Nb<sub>2</sub>VAu [P4/mmm] by r2SCAN meta-GGA → E<sub>f</sub> -0.1 eV/atom
Au<sub>3</sub>In<sub>2</sub>Bi [Cmcm] by HSE06 hybrid DFT → theoretical energy gap 0.0 eV